Simulation summary

With r2SCAN+rVV10, we obtain for free-standing α-Ga2O3 in the corundum structure (R-3c, (11-20) slab, thickness = 6 cation layers) (indexed with a = 5.0 Å, b = 5.0 Å, c = 13.4 Å, coverage of 2 H2O per 39 Å² on each surface) (remark: not checked against measurements) a surface stress component parallel to the 5.33 Å lattice vector (positive = tensile) of -1.55 N/m, a tension-positive surface stress at right angles to the cell's 5.33 Å side of 0.55 N/m and a shear surface stress abs(f12) (axis 1 along the 5.33 Å lattice vector) of 0.38 N/m.

With PBEsol ΔSCF on r2SCAN+rVV10 geometries, we obtain for a C atom (in CH3; bonded to 3 H, and to Ta of the surface; one of 2 alike) of reacted InMe3 (split into CH3In (on Ta) and 2 × CH3 (on Ta)) on bare cubic TaN(100), distorted (coverage 0.65 per nm²) (remark: its lab check passed, but had no case like this; the thin slab distorts; the surface is metastable, as it has a lower form; the slab is probably too thin, so it may be 0.4 eV off; other products may be lower) a C 1s core-level binding energy relative to EF (calibrated against one experimental peak) of 283.70 eV.

With rev-vdW-DF2, we obtain for SiF4(ads) on NiSi(111) with Ni/Si termination (remark: this method missed its lab check on binding energies) a ΔG of adsorption at 200 °C and a pressure of 10 Pa, harmonic adsorbate model of 0.85 eV, a ΔG of adsorption at 300 °C and a pressure of 10 Pa, harmonic adsorbate model of 1.06 eV and a ΔG of adsorption at 400 °C and a pressure of 10 Pa, harmonic adsorbate model of 1.27 eV.

Calculations on TiI4 adsorbed on the Si-terminated C54 TiSi2(111) surface with rev-vdW-DF2 (remark: this method missed its lab check on binding energies; some starts fell apart, so it may be short-lived) yield a ΔG of adsorption at 200 °C and a pressure of 10 Pa, harmonic adsorbate model of -0.13 eV, a ΔG of adsorption at 300 °C and a pressure of 10 Pa, harmonic adsorbate model of 0.14 eV and a ΔG of adsorption at 400 °C and a pressure of 10 Pa, harmonic adsorbate model of 0.41 eV.

With ωB97X-D3(BJ), we obtain for gaseous RuOBr2⁻ (doublet, anion of: dibromooxoruthenium) a zero-point energy of 0.118 eV.

Calculations on the H⁻ + PO(OH)2⁺ ion-pair channel of gas-phase H3PO3 under electron impact (parent molecule: phosphonic acid) with ωB97M-V//ωB97X-D3(BJ) (remark: not checked against measurements) yield an Eth (thermochemical, 0 K) of 11.18 eV.

Calculations on O_i in hexagonal CdSe with DD-RSH-CAM (remark: a lower state may be missing; spin-orbit coupling matters here, and is left out; this method missed its lab check) yield a trap level Et − Ev (+/0) of 0.53 eV and a trap depth Ec − Et (+/0) of 1.57 eV.

With optB88-vdW on rev-vdW-DF2 geometries, we obtain for an ordered monolayer of the amine C4H11N (R-NH2 → RNH2*, R = butyl) on bare anatase TiO2(101) (2.58 molecules per nm², 1 per cell) (remark: not checked against measurements) a reaction energy per molecule relative to the uncoated surface and gas-phase molecules (negative = favorable) of -1.71 eV.